How well do first-principles methods describe ScCo6Ge6 (P6/mmm)?

### Lattice constant c
| source | value | notes |
|---|---|---|
| r²SCAN | 7.69 Å | calculated |
| GGA-PBE | 7.775 Å | calculated |
| expt. | 7.799 Å | HfFe6Ge6 type |

### Lattice constant a
| source | value | notes |
|---|---|---|
| GGA-PBE | 5.051 Å | calculated |
| r²SCAN | 5.001 Å | calculated |
| expt. | 5.056 Å | HfFe6Ge6 type |